the gas-phase dissociative electron attachment e⁻ + Mo(CF3)Cl5 → MoCl5 + CF3⁻; B2GP-PLYP-D3(BJ)//ωB97X-D3(BJ) (remark: not checked against measurements); thermochemical threshold at 0 K: -1.05 eV
gas-phase ion-pair dissociation e⁻ + FeCl(CO)2 → Fe(CO)2⁺ + Cl⁻ + e⁻; ωB97M-V//ωB97X-D3(BJ) (remark: not checked against measurements; a ground state's spin is unsure); thermochemical threshold at 0 K: 6.98 eV
gas-phase electron-impact dissociative ionization e + Si2H6 → SiH3⁺ + SiH3 + 2e; CCSD(T)//ωB97X-D3(BJ) (remark: not checked against measurements); thermochemical threshold at 0 K: 11.32 eV
the gas-phase dissociative electron attachment e⁻ + C2HCl3 → CCl2CCl + H⁻, parent molecule: trichloroethylene; CCSD(T)//ωB97X-D3(BJ) (remark: not checked against measurements); thermochemical threshold at 0 K: 4.00 eV
dissociation of an isolated TiFCl2 molecule into TiCl2 and F⁻ upon capture of a free electron; B2GP-PLYP-D3(BJ)//ωB97X-D3(BJ) (remark: not checked against measurements); thermochemical threshold at 0 K: 2.67 eV
gas-phase dissociative ionization e⁻ + Si(SiMe3)Cl2 → SiCl2 + SiMe3⁺ + 2 e⁻; CCSD(T)//ωB97X-D3(BJ) (remark: not checked against measurements); thermochemical threshold at 0 K: 8.02 eV
gas-phase reaction e + Fe(CO)2(NO)2 → CO⁺ + Fe(CO)(NO)2 + 2e; r2SCAN-D4//ωB97X-D3(BJ) (remark: not checked against measurements); thermochemical threshold at 0 K: 15.58 eV
gas-phase dissociative electron attachment e⁻ + GaH2(NHMe) → GaH(NHMe)⁻ + H; ωB97M-V//ωB97X-D3(BJ) (remark: not checked against measurements); thermochemical threshold at 0 K: 2.20 eV